Computed values

formula; space group; method; bulk modulus K [GPa]
cesium terbium sulfide (CsTbS2); R-3m, No. 166; r²SCAN+rVV10; 48